DFT results

Q: What does r2SCAN give for Sr₂ZnF₆ (space group P2₁/c)?
A: The first-neighbor distance r(Zn–F) is 1.97 Å and the first-neighbor distance r(Sr–F) is 2.45 Å.

Task: estimate the r2SCAN result for CrFePt6 (space group P4/mmm).
Answer: first-neighbor distance r(Fe–Pt) 2.73 Å, shortest Pt–Pt bond length 2.73 Å and first-neighbor distance r(Cr–Pt) 2.76 Å

Q: What does r2SCAN give for YMgO (space group Cmce)?
A: The first-neighbor distance r(Y–O) is 2.24 Å and the shortest Mg–Mg bond length is 2.86 Å.

Q: What does r2SCAN give for Ag₇Zn₅Sn (space group Imm2)?
A: The shortest Zn–Zn bond length is 2.59 Å, the first-neighbor distance r(Ag–Zn) is 2.65 Å, the shortest Ag–Ag bond length is 2.77 Å and the first-neighbor distance r(Ag–Sn) is 3.14 Å.

Q: What does r²SCAN+rVV10 give for Rb₂NaLiS₂ (space group Ibam)?
A: The first-neighbor distance r(Li–S) is 2.59 Å, the first-neighbor distance r(Na–S) is 2.75 Å and the first-neighbor distance r(Rb–S) is 3.30 Å.

Q: What does r2SCAN give for MoCo2Zn (space group Fm-3m)?
A: The first-neighbor distance r(Co–Zn) is 2.52 Å and the first-neighbor distance r(Mo–Co) is 2.52 Å.

Q: What does r2SCAN give for MnRu₃Al₄ (space group I4/mmm)?
A: The first-neighbor distance r(Ru–Al) is 2.52 Å and the first-neighbor distance r(Mn–Al) is 2.64 Å.

Task: estimate the r2SCAN result for Sc₂IrSn (space group P4/mmm).
Answer: first-neighbor distance r(Sc–Ir) 2.78 Å and shortest Sn–Sn bond length 3.14 Å

Task: estimate the r2SCAN result for Ba₃P₃O₁₀Cl (space group Pca2₁).
Answer: first-neighbor distance r(P–O) 1.50 Å, first-neighbor distance r(Ba–O) 2.69 Å and first-neighbor distance r(Ba–Cl) 3.07 Å

Task: estimate the r²SCAN+rVV10 result for Rb₂LiTlBr₅ (space group Cmc2₁).
Answer: first-neighbor distance r(Li–Br) 2.44 Å, first-neighbor distance r(Tl–Br) 2.86 Å and first-neighbor distance r(Rb–Br) 3.33 Å

Q: What does r2SCAN give for PdPt4B (space group C2/c)?
A: The first-neighbor distance r(Pt–B) is 2.10 Å and the first-neighbor distance r(Pd–Pt) is 2.72 Å.

Q: What does r²SCAN+rVV10 give for Fr₂La₆N₂Te₇ (space group C2/m)?
A: The first-neighbor distance r(La–N) is 2.27 Å, the first-neighbor distance r(La–Te) is 3.20 Å and the first-neighbor distance r(Fr–Te) is 3.97 Å.